Calculations on Ni(acac)2 adsorbed on Si-terminated NiSi2(111) (acac: acetylacetonate) with optB88-vdW//rev-vdW-DF2 (remark: the same calculation in rev-vdW-DF2 missed its lab check on binding energies) yield a harmonic Gibbs free energy of adsorption at 10 Pa and 200 °C of -0.55 eV, a harmonic Gibbs free energy of adsorption at 10 Pa and 300 °C of -0.26 eV and a harmonic Gibbs free energy of adsorption at 10 Pa and 400 °C of 0.03 eV.

Calculations on the isolated neutral Co–I diatomic system (lowest unrestricted SCF solution located) with scalar-relativistic r2SCAN yield a twice the total spin projection (2S_z) at 1.4 Å of 2, a twice the total spin projection (2S_z) at 1.5 Å of 2, a twice the total spin projection (2S_z) at 1.6 Å of 2, a twice the total spin projection (2S_z) at 1.8 Å of 2, a twice the total spin projection (2S_z) at 2 Å of 2 and a twice the total spin projection (2S_z) at 2.2 Å of 2.

Calculations on the W–vacancy pair (VAl–WAl) in α-Al (ground-state configuration along the migration path) with PBEsol (remark: this method missed its lab check) yield a defect relaxation volume of -11.1 Å³.

Calculations on the reaction AlMe2(OiPr) → AlMe(OiPr)* + Me* (AlMe2(OiPr) = isopropoxodimethylaluminium) at a full inhibitor layer of bis(dimethylamino)dimethylsilane (bound by SiMe2(NMe2)2 → SiC6H17N2* + ½ H2; 1.9 per nm²) on bare Ru(0001) surface (lateral cell area: 1.57 nm²) with r2SCAN+rVV10 (remark: not checked against measurements; from a constrained structure, not a true saddle; the inhibitors move aside, over an unknown barrier; the top may be a constrained point on the way into the layer) yield a ΔE_TS (vs. separated reactants) of -0.59 eV.

With transition-state theory on optB88-vdW//r2SCAN+rVV10, we obtain for the reaction O-H* + RuO4 → O-RuO3(OH)* on amorphous HfO2 with 6.7 OH per nm² (1.19 nm² cell, gas at 10 Pa) (remark: r2SCAN+rVV10 missed its lab check on sticking probabilities; one patch of a glass that a learned potential made) a log10 of the rate constant of the reverse reaction in s⁻¹ at 250 °C of 9.6.

Calculations on the gas-phase reaction Ti(SiMe3)(NMe2)3 → Ti(NMe2)3 + SiMe3 with PBE0-D3(BJ) (remark: not checked against measurements) yield a reaction enthalpy for bond cleavage at 298 K of 221.5 kJ/mol and a reaction entropy ΔS_r (298 K, 1 bar) of 192 J/(mol K).

With TASK, we obtain for a near-interface Si dangling bond with three Si back-bonds at SiO2/Si(001) (located in Si, interface 2 at a distance of 0.8 Å) (remark: one site in one model; the same calculation in HSE06 failed its lab check) a (0/-1) charge transition level above the Si VBM of 0.63 eV.

With optB88-vdW//rev-vdW-DF2, we obtain for SiCl2F* dissociation into SiClF* and Cl* on the Si-terminated C49-TiSi2(021) surface (a < c < b) (remark: not checked against measurements) an energy change of the surface reaction, each species adsorbed on its own of -0.46 eV.

Calculations on the isolated neutral Si–Cr diatomic system (most stable electronic state found, E = 0 for the dissociated atoms) with scalar-relativistic Hartree-Fock (remark: not checked against measurements) yield an interaction energy ΔE_int at 1 Å of 68.12 eV, an interaction energy ΔE_int at 1.1 Å of 44.39 eV, an interaction energy ΔE_int at 1.2 Å of 28.98 eV, an interaction energy ΔE_int at 1.3 Å of 19.39 eV, an interaction energy ΔE_int at 1.4 Å of 13.22 eV and an interaction energy ΔE_int at 1.5 Å of 9.094 eV.

Calculations on an O atom (bonded to 2 In and 2 Zn; 3.27 Å from the defect) at interstitial H (charge +1; as a hydroxyl; nearest metals Zn at 2.3 Å, Zn at 2.4 Å, Zn at 2.8 Å, In at 2.9 Å and Zn at 2.9 Å) in amorphous phase of In-Ga-Zn-O with 4:2:3 cation stoichiometry with r2SCAN (remark: such values missed their lab check; a learned potential made the glass) yield an oxygen-17 quadrupolar coupling C_Q of 2.13 MHz and a quadrupole asymmetry parameter η of 0.15.

Calculations on the reaction N-H* + HfCp(NMe2)3 → N-Hf(C5H5)(NMe2)2* + HNMe2 (HfCp(NMe2)3 = (cyclopentadienyl)tris(dimethylamido)hafnium) at a full inhibitor layer of butanoic acid (bound by nPrCOOH + NH2* → C4H7O2* + NH3; 4.3 per nm²) on NH2/NH-terminated amorphous Si3N4 (4.3 NH2/nm², 4.3 NH/nm²) (lateral cell area: 1.16 nm²) with rev-vdW-DF2//r2SCAN+rVV10 (remark: not checked against measurements; from a constrained structure, not a true saddle; its edge-sharing tetrahedra may be unusually reactive; one patch of a glass that a learned potential made; the slab has a lower form) yield a ΔE_TS (vs. separated reactants) of 5.10 eV, a surface reaction barrier starting from the adsorbed state of 5.88 eV and a ΔE_TS = E_TS(with inhibitor) − E_TS(without inhibitor), best site on each surface of 5.40 eV.

Calculations on the reaction Ru(Cp)* → Ru(cyclo[CCHCHCHCH])* + H* on Al-terminated RuAl(100) with rev-vdW-DF2 yield a length of the breaking C-H bond in the transition state of 1.77 angstrom, a TS imaginary mode frequency with a frozen slab (absolute value) of 1372 1/cm, a net Bader charge of the adsorbate at the transition state of -2.29 e and a ΔE_ZPE‡ for the forward reaction of -0.20 eV.

Calculations on Co_{i} migration in wurtzite AlN (space group P63mc, #186) (path: the lowest for long-range travel within one plane, charge +1) with r2SCAN (remark: not checked against measurements) yield an activation barrier for hopping of 1.58 eV and an activation volume for migration (positive when the barrier increases with pressure) of 6.6 Å³.

With r2SCAN, we obtain for polar orthorhombic (Pca21) Hf0.5Zr0.5O2 with Ca on 6.25% of the cation sites and compensating vacancies on 3.12% of the O sites ((111) film at 0% biaxial strain, one quasi-random Hf15Zr15Ca2O62 cell, single domain, axis 1 the long one and 3 along the polarization as counted from fluorite) (remark: not checked against measurements) a clamped-film piezoelectric coefficient d33,f along the film normal of -1.88 pm/V.

With HSE06, we obtain for C on O's site in a stack of monoclinic HfO2(010) between W(110) electrodes (N = 9.4×10¹³ cm⁻², 1.4 Å from the electrode's outermost plane at interface 1, site with 1 Hf and 2 W bonds) (remark: one site in one model; the defect moves or rebonds away from this site; includes a wider rearrangement of the stack; not checked against measurements) an E_form at the electrode E_F vs. graphite and molecular O2 of 3.23 eV.

Calculations on the reaction Si-N + HF → Si-F + H-N of one molecule with one Si-N bond in amorphous SiCN:H with a hydrogen content of 39 at.% (simulation cell Si36N22C28H54) (one typical scissile bond (1.72 Å), attack at Si bearing 3 N and 1 C, leaving-group N attached to 1 H and 2 Si at 118° and 128° to the scissile bond) with PBE0-D3(BJ) on r2SCAN+rVV10 geometries (remark: the glass is a bond-switching model; the highest of 3 saddles; a higher saddle may lie on the way) yield a calculated Γ-point band gap of the cell at the transition state of 5.58 eV.